V_Se with an added F in the near-interface region of amorphous Al₂O₃ on a WSe₂ monolayer, d = 1.6 Å from interface 1 into ML WSe₂ by r²SCAN+rVV10 (remark: one site in one model; includes a wider rearrangement of the stack; the same calculation in HSE06 missed its lab check) → trap level Et(+1/-1) measured from EV of the WSe₂ monolayer 0.12 eV, trap level Et(-1/-2) measured from EV of the WSe₂ monolayer 1.31 eV